Co4B3 (C2/c) by r2SCAN meta-GGA => net spin moment 0.00 Bohr magnetons per atom
Ba5In2O2 (C2/m) by r2SCAN+rVV10 => net spin moment 0.00 Bohr magnetons per atom
In4GeSb2Te (I-42m) by r2SCAN meta-GGA => net spin moment 0.00 Bohr magnetons per atom
tetragonal ordered Hg$_{0.2}$Cd$_{0.8}$Te (I-4, No. 82) by r2SCAN+rVV10 => net spin moment 0.00 Bohr magnetons per atom
inverse spinel zinc orthostannate (Imma, No. 74) by r2SCAN+rVV10 => net spin moment 0.00 Bohr magnetons per atom
tetragonal Zr$_8$Ge$_7$MoO$_{32}$ (I-4, No. 82) by HSE06 hybrid DFT (remark: the magnetic order is undecided) => net spin moment 0.04 Bohr magnetons per atom
chalcopyrite CdSiSb$_2$ by r2SCAN+rVV10 => net spin moment 0.00 Bohr magnetons per atom
monoclinic AgV$_{15}$C$_8$ (Cm, No. 8) by r2SCAN meta-GGA => net spin moment 0.00 Bohr magnetons per atom